crystal & case & method & remark & result \\
\hline
clean Au(111) single-crystal surface & ordered monolayer of the thiol C18H38S (R-SH → RS* + ½ H2, R = octadecyl) & optB88-vdW on rev-vdW-DF2 geometries & not checked against measurements; without the metal adatoms that real thiolates bind; without the herringbone reconstruction; a small difference, which magnifies errors & grafting energy per additional molecule between grafting densities of 3.92 and 4.58 nm⁻² (negative = favourable) -2.8 eV; grafting energy per additional molecule between grafting densities of 4.58 and 5.49 nm⁻² (negative = favourable) -1.8 eV \\
amorphous TiO2 with 4.1 OH per nm² & H2O adsorbed on a full inhibitor layer of 3-hexyne (bound by hexyne + H* → C6H11*; 2.7 per nm²), 1.46 nm² cell & HSE06-D3(BJ)//r²SCAN+rVV10 & r2SCAN+rVV10 missed its lab check on layers' densities and losses; one patch of a glass that a learned potential made & molecular adsorption energy (negative if bound) -0.78 eV \\
W(110) (clean) vs. a-SiO$_2$ (4.1 OH nm⁻²) & initial uptake of tetrakis(dimethylamido)zirconium after the inhibitor (dimethylamino)trimethylsilane (100 Pa; a layer with a one-molecule gap in each cell wherever it stays), precursor partial pressure 10 Pa & transition-state theory on r²SCAN+rVV10 (no better than guessing on published processes) & this method missed its lab check on sticking probabilities; first steps on ideal surfaces, not a film's selectivity; one patch of a glass that a learned potential made; the slab has a lower form; this approach missed its lab check on selectivity; uptake on SiO2 is rough & log10(R_W(110)/R_SiO$_2$) for uptake at 150 °C 3.8; log10(R_W(110)/R_SiO$_2$) for uptake at 250 °C 4.8 \\
ZrF$_2$(H$_2$O)$_6$²⁺ (aq) & singlet complex with a dodecahedral structure & B3LYP-D4/C-PCM with no outer waters & - & highest harmonic vibrational frequency 3818 cm-1 \\